Simulation summary

## CO adsorbed on bare MgO(100), coverage 0.71 per nm², intact
r2SCAN+rVV10 results
net Bader charge on the adsorbate: -0.07 e
vacuum level shift on adsorption: -0.03 eV

## cristobalite-like GeSe2 in I-42d, Mg in an interstitial position
r2SCAN+rVV10 results
Bader charge of the Mg atom (defect charge +2): 1.65 e
Bader charge of the Mg atom (defect charge 0): 1.65 e

## adlayer of TaCp on Al-terminated Al3Ta(110), 1.86 nm² cell
r2SCAN+rVV10//rev-vdW-DF2 results
remark: not checked against measurements; may be too high, as it was run without spin
mean formation energy per adsorbate (0.5 per nm², against Ta(s), CH4(g) and H2(g)): 5.58 eV
mean formation energy per adsorbate (1.1 per nm², against Ta(s), CH4(g) and H2(g)): 5.18 eV
mean formation energy per adsorbate (2.7 per nm², against Ta(s), CH4(g) and H2(g)): 5.38 eV
mean formation energy per adsorbate (4.3 per nm², against Ta(s), CH4(g) and H2(g)): 5.79 eV

## methylated amorphous SiO2 as a model for SiOCH, with 2.8 Si–CH3 nm⁻² and 1.4 OH nm⁻², reaction O-H* + Hf(MeCp)2Me2 → O-Hf(MeCp)2Me* + CH4 (Hf(MeCp)2Me2 = dimethylbis(methylcyclopentadienyl)hafnium), 1.45 nm² cell
r2SCAN+rVV10 results
remark: one patch of a glass that a learned potential made; the slab may have a lower form
H-C distance at the transition state (a bond that the reaction forms): 1.51 Å
Hf-O distance at the transition state (a bond that the reaction forms): 2.54 Å
O-H distance at the transition state (a bond that the reaction breaks): 1.11 Å
Hf-C distance at the transition state (a bond that the reaction breaks): 2.43 Å
lower bound on the transition state's imaginary frequency: 399 cm-1
zero-point correction to the transition-state energy (relative to the separated reactants): -0.01 eV